Calculated properties

PBE0-D3(BJ) gives the gas-phase reaction [Al(iPr)3]2 → 2 Al(iPr)3 a dissociation enthalpy ΔH at 298 K of 93.3 kJ/mol and a molar reaction entropy Δ_rS_m at 298 K and 1 bar of 273 J/(mol K). r2SCAN with semicore states gives an In atom (bonded to 5 O at 2.02 to 2.26 Å) in amorphous InGaZnO4 of low density (5.24 g/cm³) (defect-free, quenched sample 6) (remark: such values missed their lab check, which had only other elements; a learned potential made the glass) a ¹¹⁵In C_Q of -361 MHz. r2SCAN+rVV10 gives Mo(CO)6 adsorbed on β-Si3N4(0001) slab with coverages of 6.0 nm⁻² for Si-H and 6.0 nm⁻² for NH (1.50 nm² cell) (remark: not checked against measurements) a molecular ΔE_ads (negative for binding) of -0.47 eV. transition-state theory on rev-vdW-DF2//r2SCAN+rVV10 gives the reaction Mo(CO)6 → Mo(CO)5* + CO* at a full inhibitor layer of butylamine (bound by BuNH2 → C4H10N* + ½ H2; 5.9 per nm²) on clean Mo(110) (1.54 nm² cell, gas at 10 Pa) (remark: not checked against measurements; from a constrained structure, not a true saddle; the final products' energy is unknown; the inhibitors move aside, over an unknown barrier; the top may be a constrained point on the way into the layer; with estimated vibrations) a log10 of the net turnover frequency in s⁻¹ at 150 °C, neglecting competing reactions of -42.9, a log10 of the net turnover frequency in s⁻¹ at 250 °C, neglecting competing reactions of -35.3 and a log10 of the net turnover frequency in s⁻¹ at 350 °C, neglecting competing reactions of -30.1. B2GP-PLYP-D3(BJ)//ωB97X-D3(BJ) predicts that the gas-phase ion-pair formation e⁻ + Ru(acac)(cod) → Ru(acac)⁻ + cod⁺ + e⁻ (acac: acetylacetonato, cod: 1,5-cyclooctadiene) (remark: not checked against measurements) has a minimum energy thermochemically required for the reaction at 0 K of 12.06 eV. ωB97M-V//ωB97X-D3(BJ) gives the gas-phase dissociation GeH2(NHMe2)⁺ → GeH(NHMe2) + H⁺ (remark: not checked against measurements) a dissociation energy (T = 0 K) of 9.40 eV. ωB97M-V//ωB97X-D3(BJ) gives gaseous Zr(NH2)3(NMe2) (name: triamido(dimethylamido)zirconium) (remark: not checked against measurements) a VIE of 8.02 eV and an adiabatic ionization potential of 7.10 eV. r2SCAN on r2SCAN+rVV10 geometries gives a C atom (in a molecule with no bond to the surface; bonded to H, 2 C and Hf; one of 8 alike) of intact adsorbed Hf(MeCp)2Me(OMe) on hydroxylated α-cristobalite SiO2(101) (single silanols, 4.9 OH/nm²) (coverage 0.61 per nm²) a ground-state Bader charge of C of -0.18 e, a Bader charge on C in the core-hole state, including the charge of the hole of -1.29 e, a number of electrons gained by the adsorbate on core-hole formation from Bader analysis, which overestimates the charge transfer of 0.05 and a range of initial-state C 1s core-level shifts among like atoms (max − min) of 0.24 eV. r2SCAN+rVV10 on rescaled rev-vdW-DF2 geometries gives a single Sb-for-Al substitution 2.5 Å under the mixed Al–Sc termination of Al3Sc(111) (remark: the same calculation in rev-vdW-DF2 missed its lab check on pure metals) a ΔE for host + SbH3(g) → host with Sb in place of one Al + 3/2 H2(g) + Al(s) of -1.18 eV and a solute segregation energy (zero at the corresponding site 4.9 Å deep, negative where this site is more stable) of -0.28 eV. r2SCAN+rVV10 predicts that the (100) surface of monoclinic (P21/c) Hf0.5Zr0.5O2 (with water at a chemical potential of -1.5 eV from a free molecule's energy at 0 K, lowest termination found) (remark: this method missed its lab check) has a surface energy of 1.66 J/m². detailed balance with unit sticking on optB88-vdW//rev-vdW-DF2 predicts that a 1,3-cyclohexadiene molecule adsorbed on the (111) surface of copper (chd: 1,3-cyclohexadiene) (remark: the same calculation in rev-vdW-DF2 missed its lab check on binding energies) has a log10 k_des (s⁻¹) at 200 °C of 8.8, a log10 k_des (s⁻¹) at 300 °C of 10.1 and a log10 k_des (s⁻¹) at 400 °C of 10.9. ωB97M-V//ωB97X-D3(BJ) gives the gas-phase dissociative electron attachment e⁻ + InBr3(CO) → InBr3⁻ + CO (remark: not checked against measurements) a minimum energy thermochemically required for the reaction at 0 K of -2.14 eV.